Relaxed structures from a DFT study of these cases:
- a 2-atom Sn cluster on θ-TaN(0001), with a full layer of NH in the places of the next N
- a single Sn adatom on θ-TaN(0001), with a full layer of NH in the places of the next N
- a 3-atom Sn cluster on θ-TaN(0001), with a full layer of NH in the places of the next N
- a 4-atom Sn cluster on θ-TaN(0001), with a full layer of NH in the places of the next N

They can include metastable forms and reference structures, such as a clean host or a free molecule. Learned potentials proposed many of the starting structures, and made any amorphous part.

A slab (H12N48Sn3Ta48), relaxed in RPBE with the first 36 atoms held:
111
Lattice="10.1499 0 0 -5.0749 8.79 0 0 0 29.4" pbc="T T F"
Ta 0 0 2
Ta 5.075 0 2
Ta 2.537 1.465 2
Ta 7.612 1.465 2
Ta 0 2.93 2
Ta 5.075 2.93 2
Ta -2.538 4.395 2
Ta 2.537 4.395 2
Ta 0 5.86 2
Ta 5.075 5.86 2
Ta -2.538 7.325 2
Ta 2.537 7.325 2
N 3.383 0 3.44
N 8.458 0 3.44
N 0.846 1.465 3.44
N 5.921 1.465 3.44
N -1.692 2.93 3.44
N 3.383 2.93 3.44
N 0.846 4.395 3.44
N 5.921 4.395 3.44
N -1.692 5.86 3.44
N 3.383 5.86 3.44
N -4.229 7.325 3.44
N 0.846 7.325 3.44
Ta 0 0 4.88
Ta 5.075 0 4.88
Ta 2.537 1.465 4.88
Ta 7.612 1.465 4.88
Ta 0 2.93 4.88
Ta 5.075 2.93 4.88
Ta -2.538 4.395 4.88
Ta 2.537 4.395 4.88
Ta 0 5.86 4.88
Ta 5.075 5.86 4.88
Ta -2.538 7.325 4.88
Ta 2.537 7.325 4.88
N 8.458 -0.001 6.336
N 0.845 1.465 6.336
N 5.921 1.464 6.336
N -1.692 2.93 6.335
N 3.383 2.93 6.335
N 0.845 4.397 6.338
N 5.921 4.395 6.335
N -1.691 5.861 6.339
N 3.383 5.86 6.336
N -4.229 7.325 6.338
N 0.846 7.324 6.338
N -1.692 8.789 6.337
Ta 0.002 0 7.813
Ta 2.536 1.465 7.811
Ta 7.613 1.463 7.811
Ta -0.001 2.934 7.813
Ta 5.073 2.927 7.81
Ta -2.537 4.396 7.812
Ta 2.535 4.396 7.813
Ta 0 5.863 7.823
Ta 5.076 5.859 7.811
Ta -2.535 7.325 7.818
Ta 2.54 7.324 7.817
Ta 0 8.786 7.813
N 0.85 1.474 9.242
N 5.913 1.452 9.24
N 3.375 2.926 9.239
N 8.451 2.933 9.24
N 0.837 4.412 9.249
N 5.923 4.384 9.239
N 3.386 5.86 9.239
N 0.846 7.326 9.25
N -1.695 8.784 9.249
N 3.387 8.787 9.243
N -1.689 5.869 9.258
N -4.21 7.325 9.251
Ta 0.006 0.008 10.725
Ta 5.072 0 10.721
Ta 2.523 1.465 10.715
Ta 7.608 1.461 10.721
Ta -0.008 2.943 10.724
Ta 5.067 2.914 10.721
Ta 2.532 4.397 10.722
Ta 7.599 4.393 10.713
Ta 5.084 5.85 10.717
Ta 2.553 7.326 10.744
Ta 0.006 5.88 10.771
Ta -2.56 7.323 10.756
N 8.467 0.011 11.986
N 0.841 1.472 11.983
N 5.928 1.466 11.991
N 3.38 2.923 11.988
N 8.453 2.933 11.987
N 0.855 4.378 11.991
N 5.915 4.383 11.977
N 3.406 5.843 11.971
N 5.876 7.323 12.006
N -1.641 5.862 12.142
N 0.937 7.284 12.181
N -1.612 8.762 12.154
H 0.684 8.192 12.64
H 3.277 0.803 12.741
H -1.775 5.053 12.769
H 8.465 0.009 13.006
H 0.808 1.491 13
H 5.92 1.535 13.007
H 8.446 2.843 13.002
H 3.366 3.022 13.001
H 0.844 4.31 13.009
H 5.886 4.38 12.994
H 3.434 5.833 12.993
H 5.695 7.319 13.011
Sn -1.842 7.305 13.822
Sn 1.369 6.713 14.436
Sn -0.737 7.028 16.367

A slab (H12N48Sn4Ta48), relaxed in PBEsol with the first 36 atoms held:
112
Lattice="10.1499 0 0 -5.0749 8.79 0 0 0 29.4" pbc="T T F"
Ta 0 0 2
Ta 5.075 0 2
Ta 2.537 1.465 2
Ta 7.612 1.465 2
Ta 0 2.93 2
Ta 5.075 2.93 2
Ta -2.538 4.395 2
Ta 2.537 4.395 2
Ta 0 5.86 2
Ta 5.075 5.86 2
Ta -2.538 7.325 2
Ta 2.537 7.325 2
N 3.383 0 3.44
N 8.458 0 3.44
N 0.846 1.465 3.44
N 5.921 1.465 3.44
N -1.692 2.93 3.44
N 3.383 2.93 3.44
N 0.846 4.395 3.44
N 5.921 4.395 3.44
N -1.692 5.86 3.44
N 3.383 5.86 3.44
N -4.229 7.325 3.44
N 0.846 7.325 3.44
Ta 0 0 4.88
Ta 5.075 0 4.88
Ta 2.537 1.465 4.88
Ta 7.612 1.465 4.88
Ta 0 2.93 4.88
Ta 5.075 2.93 4.88
Ta -2.538 4.395 4.88
Ta 2.537 4.395 4.88
Ta 0 5.86 4.88
Ta 5.075 5.86 4.88
Ta -2.538 7.325 4.88
Ta 2.537 7.325 4.88
N 3.384 0.001 6.308
N 8.457 0 6.308
N 0.846 1.465 6.308
N 5.921 1.465 6.308
N -1.692 2.929 6.308
N 3.383 2.931 6.308
N 0.846 4.395 6.308
N 5.92 4.395 6.308
N -1.691 5.859 6.307
N 3.382 5.86 6.308
N -4.229 7.325 6.307
N 0.845 7.325 6.308
Ta -0.001 0 7.757
Ta 5.075 0.001 7.758
Ta 2.537 1.465 7.758
Ta 7.612 1.465 7.759
Ta 0 2.93 7.758
Ta 5.074 2.93 7.758
Ta -2.538 4.395 7.758
Ta 2.537 4.395 7.759
Ta 0 5.859 7.758
Ta 5.074 5.86 7.757
Ta -2.538 7.325 7.756
Ta 2.537 7.325 7.758
N 8.459 -0.001 9.155
N 0.846 1.464 9.156
N 5.921 1.465 9.158
N -1.692 2.93 9.157
N 3.383 2.93 9.157
N 0.846 4.395 9.158
N 5.921 4.396 9.156
N -1.693 5.862 9.154
N 3.384 5.861 9.156
N -4.227 7.325 9.154
N 0.844 7.325 9.155
N -1.693 8.788 9.155
Ta 0 -0.001 10.611
Ta 2.536 1.464 10.614
Ta 7.612 1.464 10.618
Ta -0.001 2.93 10.614
Ta 5.074 2.93 10.615
Ta -2.539 4.395 10.613
Ta 2.537 4.395 10.618
Ta 0.002 5.861 10.613
Ta 5.074 5.86 10.611
Ta -2.536 7.325 10.613
Ta 2.537 7.325 10.615
Ta 0.002 8.789 10.613
N 3.39 0.009 11.837
N 0.845 1.468 11.84
N 5.919 1.468 11.843
N -1.691 2.93 11.843
N 3.384 2.931 11.843
N 0.843 4.394 11.843
N 5.92 4.392 11.84
N -1.685 5.852 11.837
N 3.382 5.862 11.842
N 0.845 7.326 11.843
N 5.916 7.325 11.828
N 3.382 8.789 11.842
H 3.374 0.015 12.867
H 0.846 1.458 12.865
H 5.916 1.462 12.864
H -1.696 2.945 12.864
H 3.379 2.919 12.864
H 0.84 4.402 12.864
H 5.922 4.406 12.865
H -1.7 5.849 12.867
H 3.385 5.883 12.869
H -4.21 7.327 12.86
H 0.848 7.327 12.871
H 3.386 8.772 12.869
Sn -0.856 7.331 15.203
Sn 4.457 7.319 15.236
Sn 1.797 0.01 15.293
Sn -3.271 5.852 15.296

A slab (H12N48Sn4Ta48), relaxed in PBEsol with the first 36 atoms held:
112
Lattice="10.1499 0 0 -5.0749 8.79 0 0 0 29.4" pbc="T T F"
Ta 0 0 2
Ta 5.075 0 2
Ta 2.537 1.465 2
Ta 7.612 1.465 2
Ta 0 2.93 2
Ta 5.075 2.93 2
Ta -2.538 4.395 2
Ta 2.537 4.395 2
Ta 0 5.86 2
Ta 5.075 5.86 2
Ta -2.538 7.325 2
Ta 2.537 7.325 2
N 3.383 0 3.44
N 8.458 0 3.44
N 0.846 1.465 3.44
N 5.921 1.465 3.44
N -1.692 2.93 3.44
N 3.383 2.93 3.44
N 0.846 4.395 3.44
N 5.921 4.395 3.44
N -1.692 5.86 3.44
N 3.383 5.86 3.44
N -4.229 7.325 3.44
N 0.846 7.325 3.44
Ta 0 0 4.88
Ta 5.075 0 4.88
Ta 2.537 1.465 4.88
Ta 7.612 1.465 4.88
Ta 0 2.93 4.88
Ta 5.075 2.93 4.88
Ta -2.538 4.395 4.88
Ta 2.537 4.395 4.88
Ta 0 5.86 4.88
Ta 5.075 5.86 4.88
Ta -2.538 7.325 4.88
Ta 2.537 7.325 4.88
N 3.382 0 6.307
N 8.458 0 6.308
N 0.845 1.465 6.308
N 5.921 1.466 6.308
N -1.691 2.93 6.308
N 3.383 2.93 6.308
N 0.846 4.394 6.308
N 5.92 4.395 6.308
N -1.692 5.86 6.308
N 3.383 5.859 6.308
N 0.846 7.325 6.307
N 5.92 7.325 6.308
Ta 0 0 7.758
Ta 5.075 0.001 7.756
Ta 2.537 1.466 7.757
Ta 7.613 1.465 7.758
Ta 0 2.929 7.759
Ta 5.075 2.931 7.758
Ta -2.538 4.395 7.758
Ta 2.538 4.395 7.759
Ta 0 5.86 7.757
Ta 5.075 5.86 7.759
Ta -2.538 7.325 7.756
Ta 2.538 7.325 7.757
N 3.384 0 9.154
N 0.846 1.465 9.157
N 5.92 1.464 9.156
N -1.69 2.93 9.157
N 3.385 2.93 9.157
N 0.845 4.396 9.158
N 5.921 4.395 9.157
N -1.69 5.86 9.155
N 3.382 5.861 9.158
N -4.229 7.324 9.155
N 0.845 7.326 9.155
N 3.382 8.789 9.154
Ta 5.073 0.004 10.609
Ta 2.538 1.466 10.612
Ta 7.613 1.464 10.614
Ta 0.001 2.928 10.618
Ta 5.074 2.932 10.617
Ta -2.536 4.393 10.613
Ta 2.538 4.395 10.617
Ta 0.001 5.859 10.611
Ta 5.074 5.86 10.617
Ta -2.538 7.323 10.611
Ta 2.538 7.327 10.611
Ta 5.075 8.787 10.616
N 8.461 0.008 11.84
N 0.847 1.462 11.843
N 5.926 1.47 11.84
N -1.692 2.931 11.843
N 3.383 2.927 11.843
N 0.846 4.393 11.844
N 5.924 4.397 11.844
N -1.702 5.859 11.836
N 3.382 5.859 11.843
N 0.843 7.327 11.826
N 5.919 7.325 11.842
N -1.701 8.788 11.834
H 8.481 0.01 12.872
H 0.854 1.448 12.864
H 5.944 1.457 12.867
H 3.394 2.9 12.865
H 8.455 2.929 12.864
H 0.843 4.417 12.869
H 5.937 4.409 12.866
H -1.687 5.86 12.865
H 3.365 5.871 12.866
H -4.22 7.329 12.868
H 0.824 7.365 12.853
H -1.701 8.785 12.864
Sn 0.282 6.22 15.341
Sn -2.344 7.297 15.259
Sn 2.422 8.089 15.278
Sn 4.875 0.344 15.358

A slab (H12N48Sn4Ta48), relaxed in PBEsol with the first 36 atoms held:
112
Lattice="10.1499 0 0 -5.0749 8.79 0 0 0 29.4" pbc="T T F"
Ta 0 0 2
Ta 5.075 0 2
Ta 2.537 1.465 2
Ta 7.612 1.465 2
Ta 0 2.93 2
Ta 5.075 2.93 2
Ta -2.538 4.395 2
Ta 2.537 4.395 2
Ta 0 5.86 2
Ta 5.075 5.86 2
Ta -2.538 7.325 2
Ta 2.537 7.325 2
N 3.383 0 3.44
N 8.458 0 3.44
N 0.846 1.465 3.44
N 5.921 1.465 3.44
N -1.692 2.93 3.44
N 3.383 2.93 3.44
N 0.846 4.395 3.44
N 5.921 4.395 3.44
N -1.692 5.86 3.44
N 3.383 5.86 3.44
N -4.229 7.325 3.44
N 0.846 7.325 3.44
Ta 0 0 4.88
Ta 5.075 0 4.88
Ta 2.537 1.465 4.88
Ta 7.612 1.465 4.88
Ta 0 2.93 4.88
Ta 5.075 2.93 4.88
Ta -2.538 4.395 4.88
Ta 2.537 4.395 4.88
Ta 0 5.86 4.88
Ta 5.075 5.86 4.88
Ta -2.538 7.325 4.88
Ta 2.537 7.325 4.88
N 3.383 0 6.307
N 8.457 0.001 6.309
N 0.846 1.464 6.308
N 5.922 1.467 6.308
N -1.692 2.93 6.309
N 3.384 2.93 6.309
N 0.846 4.394 6.308
N 5.92 4.395 6.309
N -1.692 5.859 6.307
N 3.382 5.86 6.308
N 0.846 7.325 6.307
N 5.919 7.325 6.308
Ta 0 0.001 7.759
Ta 5.076 0.002 7.753
Ta 2.54 1.465 7.757
Ta 7.612 1.466 7.763
Ta 0.001 2.928 7.757
Ta 5.075 2.93 7.763
Ta 2.538 4.396 7.759
Ta 7.61 4.391 7.758
Ta -0.002 5.857 7.754
Ta 5.072 5.86 7.757
Ta -2.539 7.322 7.754
Ta 2.536 7.327 7.757
N 8.454 0.007 9.164
N 0.854 1.463 9.156
N 5.922 1.467 9.163
N 3.391 2.93 9.164
N 8.46 2.925 9.159
N 0.846 4.395 9.154
N 5.915 4.394 9.159
N -1.695 5.855 9.154
N 3.378 5.866 9.156
N -4.23 7.325 9.154
N 0.839 7.327 9.153
N -1.687 8.785 9.153
Ta 0.001 0.002 10.617
Ta 2.552 1.462 10.614
Ta 7.612 1.46 10.635
Ta 0.013 2.922 10.61
Ta 5.071 2.928 10.635
Ta 2.538 4.397 10.616
Ta 7.605 4.383 10.612
Ta -0.006 5.856 10.607
Ta 5.061 5.867 10.609
Ta -2.538 7.319 10.607
Ta 2.527 7.336 10.614
Ta -0.004 8.784 10.598
N 0.852 1.461 11.841
N -1.667 2.949 11.837
N 3.372 2.935 11.85
N 0.846 4.396 11.838
N 5.924 4.426 11.837
N -1.692 5.859 11.835
N 3.376 5.863 11.841
N -4.229 7.326 11.839
N 0.839 7.317 11.836
N -1.696 8.781 11.836
N 3.393 8.782 11.85
N 5.952 1.518 11.982
H 5.508 0.744 12.554
H 0.874 1.466 12.862
H 3.367 2.91 12.876
H -1.595 3.016 12.859
H 0.844 4.409 12.86
H 5.947 4.526 12.859
H -1.683 5.875 12.86
H 3.37 5.883 12.862
H -4.215 7.331 12.86
H 0.783 7.251 12.864
H -1.722 8.697 12.864
H 3.37 8.766 12.876
Sn 6.395 2.293 14.124
Sn 3.954 1.078 15.179
Sn 1.421 8.365 15.194
Sn -1.007 7.165 15.88

A slab (H12N48Sn4Ta48, net moment 0.8 μB), relaxed in r2SCAN+rVV10 with the first 36 atoms held:
112
Lattice="10.1499 0 0 -5.0749 8.79 0 0 0 29.4" pbc="T T F"
Ta 0 0 2
Ta 5.075 0 2
Ta 2.537 1.465 2
Ta 7.612 1.465 2
Ta 0 2.93 2
Ta 5.075 2.93 2
Ta -2.538 4.395 2
Ta 2.537 4.395 2
Ta 0 5.86 2
Ta 5.075 5.86 2
Ta -2.538 7.325 2
Ta 2.537 7.325 2
N 3.383 0 3.44
N 8.458 0 3.44
N 0.846 1.465 3.44
N 5.921 1.465 3.44
N -1.692 2.93 3.44
N 3.383 2.93 3.44
N 0.846 4.395 3.44
N 5.921 4.395 3.44
N -1.692 5.86 3.44
N 3.383 5.86 3.44
N -4.229 7.325 3.44
N 0.846 7.325 3.44
Ta 0 0 4.88
Ta 5.075 0 4.88
Ta 2.537 1.465 4.88
Ta 7.612 1.465 4.88
Ta 0 2.93 4.88
Ta 5.075 2.93 4.88
Ta -2.538 4.395 4.88
Ta 2.537 4.395 4.88
Ta 0 5.86 4.88
Ta 5.075 5.86 4.88
Ta -2.538 7.325 4.88
Ta 2.537 7.325 4.88
N 3.384 0.001 6.314
N 8.457 0 6.315
N 0.846 1.466 6.314
N 5.921 1.465 6.314
N -1.692 2.929 6.314
N 3.383 2.93 6.316
N 0.846 4.395 6.314
N 5.92 4.394 6.314
N -1.691 5.86 6.315
N 3.382 5.86 6.314
N -4.229 7.325 6.313
N 0.845 7.325 6.314
Ta -0.001 0.001 7.768
Ta 5.075 0 7.77
Ta 2.537 1.465 7.769
Ta 7.612 1.465 7.77
Ta -0.001 2.93 7.771
Ta 5.075 2.929 7.77
Ta -2.538 4.395 7.769
Ta 2.537 4.395 7.77
Ta 0.001 5.859 7.769
Ta 5.074 5.859 7.768
Ta -2.538 7.325 7.767
Ta 2.537 7.325 7.769
N 8.458 0 9.171
N 0.843 1.47 9.173
N 5.918 1.46 9.175
N -1.686 2.931 9.174
N 3.383 2.929 9.173
N 0.843 4.39 9.175
N 5.917 4.401 9.173
N -1.693 5.862 9.169
N 3.39 5.86 9.172
N 0.841 7.33 9.173
N 5.918 7.319 9.17
N -1.687 8.789 9.171
Ta 10.134 0 10.634
Ta 2.544 1.477 10.638
Ta 7.619 1.452 10.642
Ta -0.001 2.929 10.644
Ta 5.059 2.93 10.64
Ta -2.531 4.408 10.637
Ta 2.545 4.383 10.642
Ta -0.014 5.86 10.638
Ta 5.075 5.86 10.639
Ta -2.53 7.311 10.634
Ta 2.546 7.338 10.638
Ta 0.002 8.789 10.643
N 3.374 0.005 11.86
N 0.853 1.455 11.863
N 5.926 1.478 11.868
N 3.382 2.931 11.867
N 8.444 2.931 11.867
N 0.852 4.405 11.868
N 5.928 4.382 11.863
N -1.686 5.854 11.861
N 3.369 5.862 11.866
N -4.226 7.338 11.85
N 0.852 7.313 11.865
N 3.382 8.789 11.866
H 3.344 0.023 12.879
H 0.857 1.439 12.879
H 5.933 1.491 12.881
H 3.377 2.919 12.879
H 8.424 2.944 12.88
H 0.857 4.427 12.881
H 5.935 4.367 12.879
H -1.697 5.843 12.879
H 3.345 5.873 12.883
H 0.876 7.297 12.883
H -4.195 7.356 12.87
H 3.378 8.78 12.882
Sn -3.257 5.853 15.348
Sn -0.842 7.337 15.261
Sn 4.469 7.32 15.293
Sn 1.808 0.013 15.36

A slab (H12N48Sn4Ta48), relaxed in RPBE with the first 36 atoms held:
112
Lattice="10.1499 0 0 -5.0749 8.79 0 0 0 29.4" pbc="T T F"
Ta 0 0 2
Ta 5.075 0 2
Ta 2.537 1.465 2
Ta 7.612 1.465 2
Ta 0 2.93 2
Ta 5.075 2.93 2
Ta -2.538 4.395 2
Ta 2.537 4.395 2
Ta 0 5.86 2
Ta 5.075 5.86 2
Ta -2.538 7.325 2
Ta 2.537 7.325 2
N 3.383 0 3.44
N 8.458 0 3.44
N 0.846 1.465 3.44
N 5.921 1.465 3.44
N -1.692 2.93 3.44
N 3.383 2.93 3.44
N 0.846 4.395 3.44
N 5.921 4.395 3.44
N -1.692 5.86 3.44
N 3.383 5.86 3.44
N -4.229 7.325 3.44
N 0.846 7.325 3.44
Ta 0 0 4.88
Ta 5.075 0 4.88
Ta 2.537 1.465 4.88
Ta 7.612 1.465 4.88
Ta 0 2.93 4.88
Ta 5.075 2.93 4.88
Ta -2.538 4.395 4.88
Ta 2.537 4.395 4.88
Ta 0 5.86 4.88
Ta 5.075 5.86 4.88
Ta -2.538 7.325 4.88
Ta 2.537 7.325 4.88
N 3.383 0 6.335
N 8.458 0 6.335
N 0.846 1.465 6.335
N 5.921 1.465 6.335
N -1.692 2.93 6.335
N 3.383 2.93 6.335
N 0.846 4.395 6.335
N 5.921 4.395 6.335
N -1.692 5.86 6.335
N 3.383 5.86 6.335
N -4.229 7.325 6.335
N 0.845 7.325 6.335
Ta -0.001 0 7.814
Ta 5.075 0 7.814
Ta 2.537 1.465 7.814
Ta 7.612 1.465 7.814
Ta 0 2.93 7.814
Ta 5.075 2.93 7.814
Ta -2.538 4.395 7.814
Ta 2.537 4.395 7.815
Ta 0 5.86 7.814
Ta 5.074 5.86 7.814
Ta -2.537 7.325 7.814
Ta 2.537 7.325 7.814
N 3.382 0 9.24
N 8.458 -0.001 9.24
N 0.846 1.465 9.24
N 5.921 1.465 9.24
N -1.692 2.931 9.24
N 3.383 2.929 9.24
N 0.846 4.395 9.24
N 5.921 4.395 9.24
N -1.693 5.86 9.24
N 3.383 5.861 9.24
N -4.229 7.325 9.24
N 0.846 7.325 9.239
Ta 0 0 10.724
Ta 5.075 -0.001 10.725
Ta 2.537 1.465 10.727
Ta 7.612 1.465 10.726
Ta 0 2.93 10.726
Ta 5.075 2.93 10.726
Ta -2.538 4.395 10.726
Ta 2.537 4.395 10.726
Ta 0 5.861 10.725
Ta 5.075 5.86 10.724
Ta -2.538 7.325 10.723
Ta 2.537 7.325 10.727
N 3.385 0 11.979
N 8.458 0 11.981
N 0.844 1.464 11.98
N 5.92 1.464 11.981
N -1.692 2.929 11.981
N 3.384 2.932 11.981
N 0.846 4.396 11.981
N 5.919 4.395 11.98
N -1.69 5.86 11.979
N 3.383 5.86 11.982
N 0.844 7.325 11.982
N 5.918 7.325 11.978
H 0.845 1.463 12.998
H 5.918 1.463 12.999
H -1.692 2.933 12.999
H 3.383 2.927 12.999
H 0.843 4.396 12.999
H 5.919 4.397 12.998
H -1.694 5.867 12.997
H 3.384 5.862 13
H -4.223 7.325 12.996
H 0.847 7.325 13.001
H -1.695 8.783 12.997
H 3.384 8.788 13
Sn -0.653 7.337 16.333
Sn 1.956 0.039 16.464
Sn -3.099 5.812 16.466
Sn 4.583 7.304 16.525

A slab (H12N48Sn4Ta48, net moment 0.9 μB), relaxed in r2SCAN+rVV10 with the first 36 atoms held:
112
Lattice="10.1499 0 0 -5.0749 8.79 0 0 0 29.4" pbc="T T F"
Ta 0 0 2
Ta 5.075 0 2
Ta 2.537 1.465 2
Ta 7.612 1.465 2
Ta 0 2.93 2
Ta 5.075 2.93 2
Ta -2.538 4.395 2
Ta 2.537 4.395 2
Ta 0 5.86 2
Ta 5.075 5.86 2
Ta -2.538 7.325 2
Ta 2.537 7.325 2
N 3.383 0 3.44
N 8.458 0 3.44
N 0.846 1.465 3.44
N 5.921 1.465 3.44
N -1.692 2.93 3.44
N 3.383 2.93 3.44
N 0.846 4.395 3.44
N 5.921 4.395 3.44
N -1.692 5.86 3.44
N 3.383 5.86 3.44
N -4.229 7.325 3.44
N 0.846 7.325 3.44
Ta 0 0 4.88
Ta 5.075 0 4.88
Ta 2.537 1.465 4.88
Ta 7.612 1.465 4.88
Ta 0 2.93 4.88
Ta 5.075 2.93 4.88
Ta -2.538 4.395 4.88
Ta 2.537 4.395 4.88
Ta 0 5.86 4.88
Ta 5.075 5.86 4.88
Ta -2.538 7.325 4.88
Ta 2.537 7.325 4.88
N 3.382 0 6.313
N 8.458 0 6.316
N 0.846 1.464 6.315
N 5.921 1.466 6.313
N -1.692 2.929 6.314
N 3.384 2.93 6.316
N 0.846 4.395 6.314
N 5.92 4.396 6.315
N -1.693 5.86 6.315
N 3.382 5.86 6.316
N -4.23 7.325 6.315
N 0.846 7.324 6.313
Ta -0.001 0.001 7.771
Ta 5.077 0.003 7.765
Ta 2.54 1.466 7.768
Ta 7.611 1.466 7.774
Ta 0.001 2.927 7.769
Ta 5.077 2.931 7.774
Ta 2.538 4.394 7.77
Ta 7.61 4.39 7.769
Ta -0.002 5.857 7.766
Ta 5.072 5.86 7.769
Ta -2.538 7.324 7.766
Ta 2.536 7.329 7.768
N 8.454 0.005 9.181
N 0.852 1.465 9.174
N 5.921 1.469 9.179
N 3.392 2.93 9.181
N 8.459 2.925 9.175
N 0.843 4.391 9.172
N 5.914 4.392 9.177
N -1.689 5.855 9.168
N 3.385 5.866 9.172
N 0.836 7.329 9.171
N 5.914 7.325 9.174
N -1.685 8.785 9.171
Ta 10.133 0.005 10.643
Ta 2.561 1.476 10.639
Ta 0.01 2.919 10.635
Ta 2.548 4.38 10.64
Ta 7.615 4.364 10.638
Ta -0.025 5.85 10.632
Ta 5.041 5.868 10.639
Ta -2.524 7.323 10.629
Ta 2.532 7.353 10.642
Ta 0 8.788 10.62
Ta 7.612 1.46 10.663
Ta 5.076 2.928 10.664
N 0.867 1.451 11.865
N -1.664 2.943 11.865
N 3.377 2.938 11.875
N 0.853 4.407 11.861
N 5.93 4.444 11.861
N -1.716 5.861 11.856
N 3.353 5.864 11.864
N -4.216 7.324 11.859
N 0.836 7.302 11.855
N -1.703 8.776 11.852
N 3.392 8.783 11.878
N 5.952 1.522 12.034
H 5.498 0.752 12.573
H 0.893 1.44 12.878
H 3.342 2.925 12.89
H -1.598 3.036 12.875
H 0.865 4.438 12.875
H 5.969 4.558 12.871
H -1.721 5.879 12.871
H 3.347 5.873 12.878
H 0.791 7.212 12.868
H -4.185 7.321 12.873
H -1.764 8.675 12.864
H 3.388 8.742 12.893
Sn 6.377 2.26 14.193
Sn 3.933 1.012 15.231
Sn 1.401 8.309 15.235
Sn -1.036 7.072 15.825

A slab (H12N48Sn4Ta48), relaxed in RPBE with the first 36 atoms held:
112
Lattice="10.1499 0 0 -5.0749 8.79 0 0 0 29.4" pbc="T T F"
Ta 0 0 2
Ta 5.075 0 2
Ta 2.537 1.465 2
Ta 7.612 1.465 2
Ta 0 2.93 2
Ta 5.075 2.93 2
Ta -2.538 4.395 2
Ta 2.537 4.395 2
Ta 0 5.86 2
Ta 5.075 5.86 2
Ta -2.538 7.325 2
Ta 2.537 7.325 2
N 3.383 0 3.44
N 8.458 0 3.44
N 0.846 1.465 3.44
N 5.921 1.465 3.44
N -1.692 2.93 3.44
N 3.383 2.93 3.44
N 0.846 4.395 3.44
N 5.921 4.395 3.44
N -1.692 5.86 3.44
N 3.383 5.86 3.44
N -4.229 7.325 3.44
N 0.846 7.325 3.44
Ta 0 0 4.88
Ta 5.075 0 4.88
Ta 2.537 1.465 4.88
Ta 7.612 1.465 4.88
Ta 0 2.93 4.88
Ta 5.075 2.93 4.88
Ta -2.538 4.395 4.88
Ta 2.537 4.395 4.88
Ta 0 5.86 4.88
Ta 5.075 5.86 4.88
Ta -2.538 7.325 4.88
Ta 2.537 7.325 4.88
N 3.383 0 6.334
N 8.458 0.001 6.337
N 0.846 1.465 6.335
N 5.921 1.466 6.336
N -1.692 2.929 6.336
N 3.384 2.93 6.337
N 0.846 4.395 6.335
N 5.92 4.395 6.336
N -1.692 5.86 6.335
N 3.382 5.86 6.335
N -4.23 7.325 6.335
N 0.846 7.325 6.334
Ta 0 0.001 7.814
Ta 5.075 0.001 7.811
Ta 2.539 1.466 7.813
Ta 7.612 1.466 7.819
Ta 0.001 2.929 7.813
Ta 5.075 2.93 7.82
Ta 2.538 4.396 7.814
Ta 7.61 4.392 7.814
Ta -0.002 5.858 7.811
Ta 5.073 5.86 7.813
Ta -2.538 7.323 7.811
Ta 2.537 7.327 7.813
N 8.454 0.007 9.248
N 0.853 1.465 9.239
N 5.921 1.465 9.246
N 3.391 2.93 9.248
N 8.457 2.925 9.243
N 0.846 4.395 9.236
N 5.917 4.392 9.243
N -1.695 5.855 9.237
N 3.379 5.866 9.238
N -4.229 7.326 9.237
N 0.841 7.327 9.238
N -1.687 8.787 9.238
Ta 0.001 0.003 10.727
Ta 2.55 1.464 10.726
Ta 0.01 2.926 10.72
Ta 2.539 4.398 10.727
Ta 7.606 4.385 10.723
Ta -0.004 5.858 10.72
Ta 5.066 5.866 10.72
Ta -2.538 7.321 10.72
Ta 2.529 7.336 10.726
Ta -0.004 8.784 10.711
Ta 7.606 1.46 10.754
Ta 5.074 2.922 10.754
N 0.847 1.463 11.978
N -1.666 2.944 11.972
N 3.368 2.935 11.988
N 0.846 4.397 11.976
N 5.919 4.424 11.972
N -1.692 5.861 11.973
N 3.38 5.86 11.978
N -4.228 7.326 11.976
N 0.84 7.319 11.978
N -1.694 8.782 11.978
N 3.395 8.78 11.988
N 5.955 1.526 12.143
H 5.516 0.766 12.708
H 0.855 1.468 12.996
H 3.355 2.922 13.008
H -1.633 2.986 12.992
H 0.843 4.396 12.993
H 5.939 4.474 12.992
H -1.689 5.866 12.991
H 3.381 5.87 12.996
H -4.227 7.323 12.994
H 0.825 7.276 12.998
H -1.723 8.746 12.998
H 3.39 8.76 13.008
Sn 6.363 2.227 14.506
Sn 3.956 1.117 15.849
Sn 1.469 8.375 15.854
Sn -0.857 7.401 17.181
